DFT results

Ru migration along the Σ5 (210)[001] symmetric tilt grain boundary in fcc Cu by DFT (PBEsol) (remark: the same calculation in r2SCAN missed its lab check) → segregation energy from its most stable site in bulk Cu (negative if bound) -0.07 eV
H diffusion along the coincidence interface of Cu(111) with C-terminated 3C-SiC(-1-1-1), 13:9 surface unit cells, twist angle 13.9°, in-plane strain in SiC of -1.4% and -1.4% by DFT (PBEsol) (remark: the same calculation in r2SCAN missed its lab check; an idealized interface) → segregation energy from its most stable site in bulk Cu (negative if bound) -0.20 eV
Mg diffusion along the coincidence interface of Cu(111) with N-terminated wurtzite AlN(000-1), matched at 13:9 surface cells, rotated by 13.9°, AlN strained by -2.2% and -2.2% by RPBE (remark: the same calculation in r2SCAN missed its lab check; an idealized interface; the cell's two interfaces act on each other across the thin layer) → segregation energy from its most stable site in bulk Cu (negative if bound) -1.58 eV
palladium diffusion along the coincidence-site-lattice interface between copper (111) and nitrogen-terminated TiN(111), 4:3 surface unit cells, twist angle 30°, in-plane strain in TiN of -2.4% and -2.4% by DFT (PBEsol) (remark: the same calculation in r2SCAN missed its lab check; an idealized interface) → segregation energy from its most stable site in bulk Cu (negative if bound) -0.02 eV